Simulation summary

When YInS3 in Ama2 is calculated with r2SCAN+rVV10, the electron mass within layers is 0.43 m_e, the electron density of states mass is 1.3 m_e, the effective density of conduction states at 300 K is 3.9e+19 per cm³, the distance to the next conduction band is 0.00 eV, the hole mass is 1.2 m_e and the hole mass within layers is 2.2 m_e.

We ran r2SCAN+rVV10 on Zn4(P2Se6)3 in C2/m and found that its electron mass within layers is 1.4 m_e, its electron density of states mass is 1.8 m_e, its effective density of conduction states at 300 K is 6.2e+19 per cm³, its distance to the next conduction band is 0.20 eV, its hole mass is 1.2 m_e and its hole mass within layers is 0.92 m_e.

We ran r2SCAN+rVV10 on GeP2 in Pbam and found that its electron mass within layers is 0.25 m_e, its electron density of states mass is 0.97 m_e, its effective density of conduction states at 300 K is 2.4e+19 per cm³, its distance to the next conduction band is 0.00 eV, its hole mass is 0.62 m_e and its hole mass within layers is 0.57 m_e.

When Cu3SeI in P1 is calculated with r2SCAN+rVV10, the electron mass within layers is 0.22 m_e, the electron density of states mass is 0.27 m_e, the effective density of conduction states at 300 K is 3.5e+18 per cm³, the distance to the next conduction band is 1.81 eV, the hole mass is 0.43 m_e and the hole mass within layers is 0.29 m_e.

When H2TeO4 in P21/c is calculated with r2SCAN+rVV10, the electron mass within layers is 0.57 m_e, the electron density of states mass is 0.57 m_e, the effective density of conduction states at 300 K is 1.1e+19 per cm³, the distance to the next conduction band is 3.58 eV, the hole mass is 2.5 m_e and the hole mass within layers is 2.6 m_e.

We ran r2SCAN+U+rVV10 on MnV5Cl12 in C2/m and found that its electron mass within layers is 3.6 m_e, its electron density of states mass is 8.4 m_e, its effective density of conduction states at 300 K is 6.2e+20 per cm³, its distance to the next conduction band of its spin is 0.00 eV, its hole mass is 5.1 m_e and its hole mass within layers is 3.5 m_e.

When K(NH3)OH in C2/m is calculated with r2SCAN+rVV10, the electron mass within layers is 0.51 m_e, the electron density of states mass is 0.50 m_e, the effective density of conduction states at 300 K is 8.8e+18 per cm³, the distance to the next conduction band is 2.23 eV, the hole mass is 12 m_e and the hole mass within layers is 15 m_e.

When BiPS4 in P2_1/c is calculated with r2SCAN+rVV10, the electron mass within layers is 0.58 m_e, the electron density of states mass is 1.5 m_e, the effective density of conduction states at 300 K is 4.8e+19 per cm³, the distance to the next conduction band is 0.03 eV, the hole mass is 3.5 m_e and the hole mass within layers is 3.6 m_e.